Computed values

With DFT-r2SCAN, we obtain for Tl2Ag2US4 [C2/m] a magnetisation μ0M of 0.11 T. Calculations on MgZn2Al3 [Immm] with DFT-r2SCAN yield an absorptive part of the interband relative permittivity at 0.5 eV of 64, an absorptive part of the interband relative permittivity at 0.75 eV of 57, an absorptive part of the interband relative permittivity at 1 eV of 51, an absorptive part of the interband relative permittivity at 1.25 eV of 49, an absorptive part of the interband relative permittivity at 1.5 eV of 50 and an absorptive part of the interband relative permittivity at 2 eV of 47.